Relaxed structures from a DFT study of these cases:
- a 2-atom Ta cluster on bare rutile TiO2(110)
- a single Ta adatom on bare rutile TiO2(110)
- a 3-atom Ta cluster on bare rutile TiO2(110)
- a 4-atom Ta cluster on bare rutile TiO2(110)
- a 5-atom Ta cluster on bare rutile TiO2(110)
- a 6-atom Ta cluster on bare rutile TiO2(110)

They can include metastable forms and reference structures, such as a clean host or a free molecule. Learned potentials proposed many of the starting structures, and made any amorphous part.

A slab (H12O78TaTi36, net moment 1 μB), relaxed in r2SCAN+rVV10 with the first 54 atoms held:
127
Lattice="10.9719 0 0 3.3121 10.4601 0 0 0 28.6" pbc="T T F"
H 0.693 0.504 2
H 3.074 2.247 2
H 5.455 3.991 2
H 7.836 5.734 2
H 10.216 7.477 2
H 12.597 9.221 2
H 6.2 1.511 2.433
O 2.484 1.582 2.391
O 4.865 3.325 2.391
H 8.581 3.255 2.433
H 10.962 4.998 2.433
O 7.245 5.068 2.391
H 2.371 6.741 2.433
O 9.626 6.812 2.391
H 4.751 8.485 2.433
O 12.007 8.555 2.391
H 7.132 10.228 2.433
O 3.415 10.298 2.391
O 6.676 0.872 3.001
O 9.057 2.615 3.001
O 11.438 4.358 3.001
O 2.846 6.102 3.001
O 5.227 7.845 3.001
O 7.608 9.588 3.001
Ti 0 0 4.27
Ti 5.486 0 4.27
O 9.032 0.152 4.27
O 4.321 1.591 4.27
Ti 2.381 1.743 4.27
Ti 7.867 1.743 4.27
O 11.413 1.895 4.27
O 6.701 3.335 4.27
Ti 4.761 3.487 4.27
Ti 10.247 3.487 4.27
O 2.821 3.639 4.27
O 9.082 5.078 4.27
Ti 1.656 5.23 4.27
Ti 7.142 5.23 4.27
O 5.202 5.382 4.27
O 11.463 6.822 4.27
Ti 4.037 6.973 4.27
Ti 9.523 6.973 4.27
O 7.583 7.125 4.27
O 2.871 8.565 4.27
Ti 6.417 8.717 4.27
Ti 11.903 8.717 4.27
O 9.964 8.869 4.27
O 5.252 10.308 4.27
O 6.676 0.872 5.538
O 9.057 2.615 5.538
O 11.438 4.358 5.538
O 2.846 6.102 5.538
O 5.227 7.845 5.538
O 7.608 9.588 5.538
O 2.41 1.736 6.303
O 4.806 3.491 6.309
O 7.154 5.206 6.324
O 9.518 6.957 6.313
O 11.93 8.702 6.311
O 3.336 10.438 6.313
Ti 1.235 0.889 7.446
Ti 10.693 7.816 7.436
Ti 3.648 2.653 7.474
O 2.418 4.19 7.515
Ti 8.296 6.043 7.529
Ti 2.837 6.071 7.471
O 11.873 6.245 7.509
O 7.187 7.685 7.537
Ti 5.283 7.845 7.531
Ti 13.121 9.564 7.474
O 5.681 9.742 7.543
O 8.641 0.699 7.565
O 4.748 1.014 7.575
O 11.023 2.446 7.561
O 7.138 2.757 7.597
Ti 5.987 4.362 7.605
O 9.515 4.504 7.592
O 4.786 5.948 7.58
O 3.295 7.993 7.61
O 9.569 9.416 7.56
Ti 7.636 9.604 7.609
Ti 6.71 0.867 7.659
Ti 9.076 2.592 7.663
Ti 11.441 4.349 7.655
O 4.755 3.476 8.846
O 0.022 0.001 8.862
O 2.39 1.732 8.852
O 7.149 5.257 8.877
O 9.573 6.956 8.861
O 11.915 8.7 8.862
O 2.7 6.04 9.448
O 5.293 7.903 9.525
O 6.711 0.846 9.563
O 9.111 2.587 9.573
O 11.505 4.338 9.58
O 7.629 9.556 9.557
Ti 3.907 7.026 10.336
Ti 2.405 1.712 10.635
Ti 9.583 6.932 10.649
Ti 11.919 8.701 10.64
Ti 3.349 10.456 10.639
Ti 4.813 3.352 10.727
O 5.156 5.456 10.715
Ti 7.2 5.217 10.851
O 2.904 8.547 10.928
Ti 6.6 8.803 10.943
Ti 5.603 0.005 11.014
O 9.111 0.072 11.02
O 4.292 1.529 10.961
Ti 7.921 1.739 11.012
O 11.469 1.818 10.99
O 6.713 3.361 11.018
Ti 10.254 3.447 11.027
O 2.875 3.546 11.001
Ti 1.627 5.125 10.996
O 9.142 5.11 11.029
O 11.522 6.839 11.037
O 7.702 7.116 10.957
O 10.045 8.806 10.986
O 5.251 10.282 10.999
O 6.728 0.868 12.11
O 9.094 2.591 12.116
O 11.488 4.313 12.122
O 3.097 6.024 12.079
O 7.683 9.58 12.101
O 5.462 7.771 12.365
Ta 4.948 6.063 12.596

A slab (H12O78TaTi36, net moment 0.5 μB), relaxed in r2SCAN+rVV10 with the first 54 atoms held:
127
Lattice="10.9719 0 0 3.3121 10.4601 0 0 0 28.6" pbc="T T F"
H 0.693 0.504 2
H 3.074 2.247 2
H 5.455 3.991 2
H 7.836 5.734 2
H 10.216 7.477 2
H 12.597 9.221 2
H 6.2 1.511 2.433
O 2.484 1.582 2.391
O 4.865 3.325 2.391
H 8.581 3.255 2.433
H 10.962 4.998 2.433
O 7.245 5.068 2.391
H 2.371 6.741 2.433
O 9.626 6.812 2.391
H 4.751 8.485 2.433
O 12.007 8.555 2.391
H 7.132 10.228 2.433
O 3.415 10.298 2.391
O 6.676 0.872 3.001
O 9.057 2.615 3.001
O 11.438 4.358 3.001
O 2.846 6.102 3.001
O 5.227 7.845 3.001
O 7.608 9.588 3.001
Ti 0 0 4.27
Ti 5.486 0 4.27
O 9.032 0.152 4.27
O 4.321 1.591 4.27
Ti 2.381 1.743 4.27
Ti 7.867 1.743 4.27
O 11.413 1.895 4.27
O 6.701 3.335 4.27
Ti 4.761 3.487 4.27
Ti 10.247 3.487 4.27
O 2.821 3.639 4.27
O 9.082 5.078 4.27
Ti 1.656 5.23 4.27
Ti 7.142 5.23 4.27
O 5.202 5.382 4.27
O 11.463 6.822 4.27
Ti 4.037 6.973 4.27
Ti 9.523 6.973 4.27
O 7.583 7.125 4.27
O 2.871 8.565 4.27
Ti 6.417 8.717 4.27
Ti 11.903 8.717 4.27
O 9.964 8.869 4.27
O 5.252 10.308 4.27
O 6.676 0.872 5.538
O 9.057 2.615 5.538
O 11.438 4.358 5.538
O 2.846 6.102 5.538
O 5.227 7.845 5.538
O 7.608 9.588 5.538
O 2.421 1.69 6.312
O 4.824 3.462 6.327
O 7.159 5.12 6.294
O 9.635 6.941 6.292
O 11.923 8.659 6.328
O 3.359 10.412 6.314
Ti 8.444 5.969 7.34
Ti 3.596 2.609 7.448
O 7.201 7.652 7.365
O 8.657 0.665 7.512
Ti 1.206 0.86 7.478
O 2.453 4.158 7.513
Ti 5.988 4.327 7.524
Ti 5.183 7.841 7.509
Ti 10.749 7.825 7.514
Ti 7.628 9.646 7.506
Ti 13.114 9.568 7.464
O 4.746 1.016 7.617
O 11.047 2.403 7.558
Ti 9.084 2.555 7.648
O 7.136 2.75 7.64
O 9.547 4.453 7.585
O 4.854 5.927 7.556
O 11.897 6.236 7.644
O 3.297 7.99 7.618
O 9.558 9.369 7.558
O 5.684 9.73 7.614
Ti 6.722 0.824 7.683
Ti 11.491 4.328 7.651
Ti 2.888 6.053 7.683
O 2.403 1.735 8.856
O 4.766 3.476 8.865
O 7.201 5.316 8.915
O 9.432 6.942 8.917
O 11.925 8.717 8.87
O 3.322 10.439 8.861
Ti 7.445 7.319 9.263
O 6.742 0.728 9.575
O 9.121 2.511 9.564
O 11.524 4.272 9.563
O 2.971 6.005 9.576
O 5.504 7.707 9.567
O 7.663 9.284 9.564
Ti 2.438 1.722 10.637
Ti 4.818 3.396 10.649
Ti 3.322 10.406 10.646
Ti 11.98 8.641 10.657
Ti 7.213 5.043 10.808
Ti 9.687 6.855 10.799
O 4.35 1.509 10.901
O 2.949 8.518 10.91
O 9.136 0.031 11.046
Ti 7.984 1.685 11.006
O 11.503 1.778 11.003
O 6.7 3.2 10.955
Ti 10.316 3.397 11.008
O 2.912 3.508 11.041
O 9.131 5.019 11.005
Ti 1.685 5.101 11.007
O 11.594 6.786 10.957
O 5.274 10.287 11.005
O 5.302 5.238 11.073
Ti 4.019 6.802 11.057
O 10.078 8.737 11.07
Ti 8.974 10.43 11.056
O 7.67 7.024 11.241
Ta 6.419 8.72 11.267
O 6.768 0.8 12.129
O 9.116 2.55 12.104
O 11.49 4.285 12.103
O 2.894 5.997 12.129
O 5.18 7.757 12.241
O 7.713 9.616 12.237

A slab (H12O78TaTi36, net moment 2 μB), relaxed in r2SCAN+rVV10 with the first 54 atoms held:
127
Lattice="10.9719 0 0 3.3121 10.4601 0 0 0 28.6" pbc="T T F"
H 0.693 0.504 2
H 3.074 2.247 2
H 5.455 3.991 2
H 7.836 5.734 2
H 10.216 7.477 2
H 12.597 9.221 2
H 6.2 1.511 2.433
O 2.484 1.582 2.391
O 4.865 3.325 2.391
H 8.581 3.255 2.433
H 10.962 4.998 2.433
O 7.245 5.068 2.391
H 2.371 6.741 2.433
O 9.626 6.812 2.391
H 4.751 8.485 2.433
O 12.007 8.555 2.391
H 7.132 10.228 2.433
O 3.415 10.298 2.391
O 6.676 0.872 3.001
O 9.057 2.615 3.001
O 11.438 4.358 3.001
O 2.846 6.102 3.001
O 5.227 7.845 3.001
O 7.608 9.588 3.001
Ti 0 0 4.27
Ti 5.486 0 4.27
O 9.032 0.152 4.27
O 4.321 1.591 4.27
Ti 2.381 1.743 4.27
Ti 7.867 1.743 4.27
O 11.413 1.895 4.27
O 6.701 3.335 4.27
Ti 4.761 3.487 4.27
Ti 10.247 3.487 4.27
O 2.821 3.639 4.27
O 9.082 5.078 4.27
Ti 1.656 5.23 4.27
Ti 7.142 5.23 4.27
O 5.202 5.382 4.27
O 11.463 6.822 4.27
Ti 4.037 6.973 4.27
Ti 9.523 6.973 4.27
O 7.583 7.125 4.27
O 2.871 8.565 4.27
Ti 6.417 8.717 4.27
Ti 11.903 8.717 4.27
O 9.964 8.869 4.27
O 5.252 10.308 4.27
O 6.676 0.872 5.538
O 9.057 2.615 5.538
O 11.438 4.358 5.538
O 2.846 6.102 5.538
O 5.227 7.845 5.538
O 7.608 9.588 5.538
O 2.4 1.73 6.316
O 4.781 3.474 6.316
O 7.162 5.217 6.316
O 9.543 6.96 6.315
O 11.924 8.703 6.316
O 3.332 10.447 6.316
Ti 1.208 0.862 7.475
Ti 3.587 2.609 7.48
Ti 5.971 4.347 7.479
Ti 8.351 6.092 7.475
Ti 5.227 7.825 7.499
Ti 10.733 7.834 7.48
Ti 7.635 9.588 7.498
Ti 13.109 9.581 7.48
O 8.631 0.694 7.563
Ti 6.703 0.872 7.553
O 4.739 1.02 7.564
O 11.02 2.441 7.572
O 7.117 2.763 7.577
O 2.434 4.191 7.563
O 9.504 4.511 7.584
O 4.812 5.933 7.55
Ti 2.846 6.083 7.553
O 11.892 6.259 7.577
O 7.188 7.674 7.56
O 3.299 8 7.564
O 9.565 9.414 7.55
O 5.676 9.738 7.575
Ti 9.077 2.608 7.664
Ti 11.446 4.343 7.665
O 2.397 1.738 8.863
O 4.775 3.48 8.875
O 7.152 5.222 8.863
O 9.539 6.97 8.862
O 11.917 8.71 8.874
O 3.324 10.45 8.863
O 6.691 0.851 9.57
O 9.074 2.596 9.58
O 11.459 4.343 9.58
O 2.87 6.088 9.571
O 5.226 7.813 9.566
O 7.648 9.586 9.566
Ti 6.435 8.703 10.54
Ti 2.411 1.73 10.652
Ti 4.779 3.474 10.664
Ti 7.147 5.218 10.652
Ti 9.544 6.973 10.652
Ti 11.921 8.703 10.665
Ti 3.325 10.434 10.653
Ti 5.668 0.106 10.885
Ti 3.89 6.839 10.885
O 5.286 10.273 10.949
O 9.093 0.105 11.012
O 4.319 1.575 11.005
Ti 7.949 1.776 11.039
O 11.478 1.817 11.023
O 6.7 3.371 11.003
Ti 10.265 3.473 11.014
O 2.859 3.574 11.011
O 9.053 5.128 11.015
Ti 12.581 5.169 11.04
O 5.239 5.369 11.011
O 11.438 6.84 11.004
O 7.585 7.132 10.954
O 2.898 8.569 11.005
O 9.974 8.837 11.012
O 6.707 0.87 12.106
O 9.093 2.617 12.134
O 11.434 4.331 12.134
O 2.848 6.079 12.106
O 5.329 7.891 12.345
O 7.544 9.513 12.346
Ta 6.438 8.7 13.481

A slab (H12O78TaTi36, net moment 2.5 μB), relaxed in r2SCAN+rVV10 with the first 54 atoms held:
127
Lattice="10.9719 0 0 3.3121 10.4601 0 0 0 28.6" pbc="T T F"
H 0.693 0.504 2
H 3.074 2.247 2
H 5.455 3.991 2
H 7.836 5.734 2
H 10.216 7.477 2
H 12.597 9.221 2
H 6.2 1.511 2.433
O 2.484 1.582 2.391
O 4.865 3.325 2.391
H 8.581 3.255 2.433
H 10.962 4.998 2.433
O 7.245 5.068 2.391
H 2.371 6.741 2.433
O 9.626 6.812 2.391
H 4.751 8.485 2.433
O 12.007 8.555 2.391
H 7.132 10.228 2.433
O 3.415 10.298 2.391
O 6.676 0.872 3.001
O 9.057 2.615 3.001
O 11.438 4.358 3.001
O 2.846 6.102 3.001
O 5.227 7.845 3.001
O 7.608 9.588 3.001
Ti 0 0 4.27
Ti 5.486 0 4.27
O 9.032 0.152 4.27
O 4.321 1.591 4.27
Ti 2.381 1.743 4.27
Ti 7.867 1.743 4.27
O 11.413 1.895 4.27
O 6.701 3.335 4.27
Ti 4.761 3.487 4.27
Ti 10.247 3.487 4.27
O 2.821 3.639 4.27
O 9.082 5.078 4.27
Ti 1.656 5.23 4.27
Ti 7.142 5.23 4.27
O 5.202 5.382 4.27
O 11.463 6.822 4.27
Ti 4.037 6.973 4.27
Ti 9.523 6.973 4.27
O 7.583 7.125 4.27
O 2.871 8.565 4.27
Ti 6.417 8.717 4.27
Ti 11.903 8.717 4.27
O 9.964 8.869 4.27
O 5.252 10.308 4.27
O 6.676 0.872 5.538
O 9.057 2.615 5.538
O 11.438 4.358 5.538
O 2.846 6.102 5.538
O 5.227 7.845 5.538
O 7.608 9.588 5.538
O 2.409 1.735 6.301
O 4.806 3.491 6.307
O 7.153 5.207 6.32
O 9.518 6.957 6.309
O 11.931 8.702 6.309
O 3.335 10.439 6.311
Ti 1.236 0.89 7.446
Ti 10.694 7.813 7.436
Ti 3.649 2.653 7.469
O 2.422 4.189 7.516
Ti 8.293 6.042 7.52
Ti 2.837 6.07 7.47
O 11.868 6.247 7.511
O 7.186 7.68 7.54
Ti 5.279 7.848 7.53
Ti 13.116 9.572 7.471
O 5.68 9.746 7.543
O 8.647 0.691 7.563
O 4.75 1.017 7.57
O 11.029 2.442 7.556
O 7.137 2.76 7.602
Ti 5.987 4.357 7.607
O 9.511 4.505 7.592
O 4.787 5.949 7.578
O 3.291 7.999 7.603
O 9.571 9.409 7.555
Ti 7.638 9.599 7.607
Ti 6.705 0.865 7.658
Ti 9.077 2.595 7.665
Ti 11.442 4.347 7.652
O 2.39 1.73 8.849
O 4.753 3.478 8.844
O 7.148 5.258 8.875
O 9.573 6.957 8.858
O 11.918 8.7 8.858
O 3.334 10.457 8.858
O 2.703 6.045 9.445
O 5.288 7.898 9.523
O 6.71 0.846 9.559
O 9.108 2.59 9.569
O 11.504 4.339 9.579
O 7.633 9.551 9.554
Ti 3.909 7.022 10.342
Ti 2.405 1.707 10.632
Ti 9.585 6.933 10.643
Ti 11.922 8.7 10.636
Ti 3.349 10.454 10.636
Ti 4.812 3.35 10.721
O 5.159 5.453 10.714
Ti 7.202 5.218 10.839
O 7.706 7.117 10.95
O 2.905 8.547 10.927
Ti 6.602 8.802 10.94
Ti 5.604 0.003 11.009
O 9.112 0.071 11.015
O 4.292 1.527 10.958
Ti 7.922 1.74 11.011
O 11.472 1.816 10.992
O 6.716 3.361 11.012
Ti 10.259 3.445 11.023
O 2.872 3.543 10.996
Ti 1.628 5.123 10.993
O 9.144 5.107 11.015
O 11.525 6.837 11.029
O 10.048 8.805 10.984
O 5.252 10.281 10.999
O 6.728 0.867 12.106
O 9.096 2.591 12.112
O 11.489 4.312 12.12
O 3.097 6.024 12.077
O 7.684 9.578 12.098
O 5.462 7.767 12.363
Ta 4.948 6.06 12.596

A slab (H12O78TaTi36, net moment 1 μB), relaxed in r2SCAN+rVV10 with the first 54 atoms held:
127
Lattice="10.9719 0 0 3.3121 10.4601 0 0 0 28.6" pbc="T T F"
H 0.693 0.504 2
H 3.074 2.247 2
H 5.455 3.991 2
H 7.836 5.734 2
H 10.216 7.477 2
H 12.597 9.221 2
H 6.2 1.511 2.433
O 2.484 1.582 2.391
O 4.865 3.325 2.391
H 8.581 3.255 2.433
H 10.962 4.998 2.433
O 7.245 5.068 2.391
H 2.371 6.741 2.433
O 9.626 6.812 2.391
H 4.751 8.485 2.433
O 12.007 8.555 2.391
H 7.132 10.228 2.433
O 3.415 10.298 2.391
O 6.676 0.872 3.001
O 9.057 2.615 3.001
O 11.438 4.358 3.001
O 2.846 6.102 3.001
O 5.227 7.845 3.001
O 7.608 9.588 3.001
Ti 0 0 4.27
Ti 5.486 0 4.27
O 9.032 0.152 4.27
O 4.321 1.591 4.27
Ti 2.381 1.743 4.27
Ti 7.867 1.743 4.27
O 11.413 1.895 4.27
O 6.701 3.335 4.27
Ti 4.761 3.487 4.27
Ti 10.247 3.487 4.27
O 2.821 3.639 4.27
O 9.082 5.078 4.27
Ti 1.656 5.23 4.27
Ti 7.142 5.23 4.27
O 5.202 5.382 4.27
O 11.463 6.822 4.27
Ti 4.037 6.973 4.27
Ti 9.523 6.973 4.27
O 7.583 7.125 4.27
O 2.871 8.565 4.27
Ti 6.417 8.717 4.27
Ti 11.903 8.717 4.27
O 9.964 8.869 4.27
O 5.252 10.308 4.27
O 6.676 0.872 5.538
O 9.057 2.615 5.538
O 11.438 4.358 5.538
O 2.846 6.102 5.538
O 5.227 7.845 5.538
O 7.608 9.588 5.538
O 2.421 1.698 6.31
O 4.822 3.465 6.323
O 7.154 5.126 6.291
O 9.632 6.944 6.29
O 11.921 8.661 6.324
O 3.358 10.419 6.31
Ti 8.437 5.977 7.343
O 7.2 7.656 7.359
O 8.649 0.668 7.528
Ti 1.208 0.864 7.482
O 11.045 2.406 7.55
Ti 3.598 2.61 7.451
O 2.454 4.166 7.528
Ti 5.984 4.33 7.523
O 4.844 5.928 7.549
Ti 5.187 7.844 7.511
Ti 10.744 7.825 7.518
O 9.56 9.382 7.549
Ti 7.625 9.64 7.509
Ti 13.112 9.569 7.455
O 4.753 1.014 7.604
O 7.139 2.748 7.644
O 9.545 4.456 7.591
O 11.899 6.234 7.644
O 3.3 7.985 7.604
O 5.684 9.73 7.606
Ti 6.72 0.83 7.687
Ti 9.087 2.562 7.652
Ti 11.486 4.326 7.654
Ti 2.882 6.056 7.687
O 2.406 1.733 8.852
O 4.766 3.471 8.86
O 7.199 5.313 8.912
O 9.436 6.95 8.913
O 11.929 8.715 8.861
O 3.326 10.441 8.853
Ti 7.446 7.32 9.261
O 6.736 0.737 9.572
O 9.12 2.517 9.559
O 11.521 4.276 9.559
O 2.967 6.012 9.572
O 5.499 7.714 9.56
O 7.66 9.294 9.558
Ti 2.439 1.726 10.639
Ti 3.32 10.408 10.641
Ti 4.815 3.396 10.65
Ti 11.984 8.645 10.651
Ti 7.21 5.049 10.805
Ti 9.685 6.862 10.8
O 4.35 1.511 10.912
O 2.949 8.52 10.914
O 9.133 0.038 11.039
Ti 7.984 1.686 11.007
O 11.501 1.785 10.997
O 6.704 3.206 10.951
Ti 10.318 3.398 11.007
O 2.909 3.516 11.039
O 9.13 5.024 10.999
Ti 1.685 5.105 11.008
O 11.592 6.787 10.952
O 5.272 10.292 11.016
O 5.296 5.243 11.065
Ti 4.019 6.808 11.057
O 10.077 8.744 11.063
Ti 8.971 10.432 11.057
O 7.668 7.025 11.239
Ta 6.417 8.725 11.261
O 6.766 0.804 12.129
O 9.116 2.555 12.102
O 11.487 4.29 12.102
O 2.892 6.002 12.13
O 5.181 7.76 12.237
O 7.712 9.615 12.235

A slab (H12O78TaTi36, net moment 1.7 μB), relaxed in PBEsol with the first 54 atoms held:
127
Lattice="10.9719 0 0 3.3121 10.4601 0 0 0 28.6" pbc="T T F"
H 0.693 0.504 2
H 3.074 2.247 2
H 5.455 3.991 2
H 7.836 5.734 2
H 10.216 7.477 2
H 12.597 9.221 2
H 6.2 1.511 2.433
O 2.484 1.582 2.391
O 4.865 3.325 2.391
H 8.581 3.255 2.433
H 10.962 4.998 2.433
O 7.245 5.068 2.391
H 2.371 6.741 2.433
O 9.626 6.812 2.391
H 4.751 8.485 2.433
O 12.007 8.555 2.391
H 7.132 10.228 2.433
O 3.415 10.298 2.391
O 6.676 0.872 3.001
O 9.057 2.615 3.001
O 11.438 4.358 3.001
O 2.846 6.102 3.001
O 5.227 7.845 3.001
O 7.608 9.588 3.001
Ti 0 0 4.27
Ti 5.486 0 4.27
O 9.032 0.152 4.27
O 4.321 1.591 4.27
Ti 2.381 1.743 4.27
Ti 7.867 1.743 4.27
O 11.413 1.895 4.27
O 6.701 3.335 4.27
Ti 4.761 3.487 4.27
Ti 10.247 3.487 4.27
O 2.821 3.639 4.27
O 9.082 5.078 4.27
Ti 1.656 5.23 4.27
Ti 7.142 5.23 4.27
O 5.202 5.382 4.27
O 11.463 6.822 4.27
Ti 4.037 6.973 4.27
Ti 9.523 6.973 4.27
O 7.583 7.125 4.27
O 2.871 8.565 4.27
Ti 6.417 8.717 4.27
Ti 11.903 8.717 4.27
O 9.964 8.869 4.27
O 5.252 10.308 4.27
O 6.676 0.872 5.538
O 9.057 2.615 5.538
O 11.438 4.358 5.538
O 2.846 6.102 5.538
O 5.227 7.845 5.538
O 7.608 9.588 5.538
O 0.031 0.084 6.298
O 2.358 1.74 6.33
O 4.763 3.509 6.317
O 7.136 5.244 6.317
O 9.547 7.006 6.329
O 11.83 8.722 6.3
Ti 13.023 9.701 7.338
O 3.277 8.021 7.353
Ti 1.209 0.878 7.524
O 4.716 1.046 7.546
Ti 3.582 2.613 7.454
Ti 5.956 4.369 7.492
O 9.492 4.543 7.546
Ti 2.844 6.051 7.515
Ti 8.349 6.102 7.454
Ti 5.287 7.836 7.515
Ti 10.715 7.843 7.525
O 8.596 0.757 7.573
O 11.003 2.461 7.638
O 7.096 2.807 7.571
O 2.415 4.195 7.583
O 4.798 5.945 7.597
O 11.892 6.292 7.565
O 7.185 7.687 7.582
O 9.557 9.437 7.638
O 5.637 9.747 7.564
Ti 6.652 0.9 7.655
Ti 9.048 2.653 7.653
Ti 11.43 4.362 7.692
Ti 7.616 9.605 7.691
O 2.402 1.751 8.868
O 4.755 3.489 8.858
O 7.154 5.245 8.858
O 9.521 6.963 8.867
O 12.032 8.725 8.918
O 3.276 10.35 8.918
Ti 3.053 8.33 9.256
O 6.634 0.922 9.562
O 9.033 2.678 9.562
O 11.425 4.457 9.573
O 2.837 6.364 9.563
O 4.992 7.943 9.563
O 7.527 9.639 9.572
Ti 4.735 3.48 10.646
Ti 7.165 5.261 10.646
Ti 2.36 1.801 10.656
Ti 9.484 7.017 10.656
Ti 10.935 0.145 10.79
Ti 11.786 8.8 10.79
O 2.826 3.684 10.936
O 7.549 7.141 10.935
Ti 5.495 0.097 11.007
O 9.021 0.176 11.03
O 4.267 1.684 11.035
Ti 7.826 1.804 11.009
O 11.435 1.978 10.965
O 6.648 3.417 10.994
Ti 10.156 3.511 11.007
O 9.018 5.164 11.036
O 5.221 5.366 11.043
O 9.887 8.879 10.965
Ti 12.488 5.222 11.064
O 11.389 6.921 11.063
Ti 6.473 8.852 11.062
O 5.189 10.415 11.061
O 2.825 8.64 11.241
Ta 4.066 6.939 11.26
O 6.655 0.92 12.104
O 9.024 2.655 12.104
O 11.373 4.393 12.131
O 7.602 9.665 12.129
O 2.767 6.048 12.235
O 5.312 7.91 12.233

A slab (H12O78TaTi36, net moment 1.4 μB), relaxed in rev-vdW-DF2 with the first 54 atoms held:
127
Lattice="10.9719 0 0 3.3121 10.4601 0 0 0 28.6" pbc="T T F"
H 0.693 0.504 2
H 3.074 2.247 2
H 5.455 3.991 2
H 7.836 5.734 2
H 10.216 7.477 2
H 12.597 9.221 2
H 6.2 1.511 2.433
O 2.484 1.582 2.391
O 4.865 3.325 2.391
H 8.581 3.255 2.433
H 10.962 4.998 2.433
O 7.245 5.068 2.391
H 2.371 6.741 2.433
O 9.626 6.812 2.391
H 4.751 8.485 2.433
O 12.007 8.555 2.391
H 7.132 10.228 2.433
O 3.415 10.298 2.391
O 6.676 0.872 3.001
O 9.057 2.615 3.001
O 11.438 4.358 3.001
O 2.846 6.102 3.001
O 5.227 7.845 3.001
O 7.608 9.588 3.001
Ti 0 0 4.27
Ti 5.486 0 4.27
O 9.032 0.152 4.27
O 4.321 1.591 4.27
Ti 2.381 1.743 4.27
Ti 7.867 1.743 4.27
O 11.413 1.895 4.27
O 6.701 3.335 4.27
Ti 4.761 3.487 4.27
Ti 10.247 3.487 4.27
O 2.821 3.639 4.27
O 9.082 5.078 4.27
Ti 1.656 5.23 4.27
Ti 7.142 5.23 4.27
O 5.202 5.382 4.27
O 11.463 6.822 4.27
Ti 4.037 6.973 4.27
Ti 9.523 6.973 4.27
O 7.583 7.125 4.27
O 2.871 8.565 4.27
Ti 6.417 8.717 4.27
Ti 11.903 8.717 4.27
O 9.964 8.869 4.27
O 5.252 10.308 4.27
O 6.676 0.872 5.538
O 9.057 2.615 5.538
O 11.438 4.358 5.538
O 2.846 6.102 5.538
O 5.227 7.845 5.538
O 7.608 9.588 5.538
O 10.996 0.087 6.311
O 2.353 1.747 6.341
O 4.756 3.516 6.329
O 7.131 5.253 6.329
O 9.543 7.013 6.341
O 11.829 8.73 6.312
O 3.273 8.026 7.373
Ti 13.022 9.703 7.365
Ti 1.202 0.884 7.544
Ti 3.576 2.617 7.478
Ti 5.956 4.369 7.511
Ti 2.843 6.055 7.53
Ti 8.345 6.11 7.476
Ti 5.281 7.84 7.532
Ti 10.713 7.851 7.546
O 8.594 0.76 7.609
O 4.713 1.051 7.567
O 7.092 2.812 7.59
O 2.409 4.196 7.613
O 9.489 4.548 7.565
O 4.793 5.95 7.627
O 11.888 6.297 7.585
O 7.185 7.694 7.613
O 5.633 9.752 7.586
Ti 6.648 0.901 7.692
O 11 2.465 7.669
Ti 9.047 2.657 7.691
Ti 11.426 4.373 7.736
O 9.554 9.441 7.67
Ti 7.606 9.611 7.736
O 2.4 1.748 8.903
O 4.756 3.491 8.892
O 7.152 5.247 8.892
O 9.524 6.966 8.903
O 12.022 8.729 8.957
O 14.249 10.359 8.957
Ti 3.053 8.328 9.298
O 6.624 0.933 9.608
O 9.024 2.691 9.609
O 11.412 4.473 9.621
O 2.824 6.365 9.616
O 4.994 7.954 9.614
O 7.516 9.655 9.62
Ti 2.356 1.811 10.699
Ti 4.729 3.492 10.687
Ti 7.158 5.272 10.687
Ti 9.477 7.026 10.699
Ti 10.931 0.158 10.836
Ti 11.776 8.812 10.837
O 11.428 1.994 11.007
O 2.818 3.7 10.975
O 7.537 7.155 10.975
O 9.876 8.891 11.009
Ti 5.487 0.11 11.073
O 9.014 0.189 11.068
O 4.261 1.695 11.094
Ti 7.82 1.818 11.069
O 6.642 3.426 11.05
Ti 10.151 3.527 11.072
O 9.012 5.175 11.095
Ti 12.486 5.237 11.126
O 5.212 5.38 11.084
O 11.384 6.929 11.12
Ti 6.464 8.86 11.126
O 5.184 10.424 11.118
Ta 4.058 6.954 11.333
O 2.818 8.65 11.293
O 6.654 0.926 12.178
O 9.022 2.661 12.178
O 11.372 4.401 12.204
O 7.597 9.671 12.204
O 2.762 6.057 12.318
O 5.305 7.918 12.317
